Calculated properties

* RbKAuSb (P21/m), neutral K vacancy, 32-atom cell: r2SCAN mean outward shift of the defect site's first shell of neighbours -0.034 Å, largest shift of a host atom 0.718 Å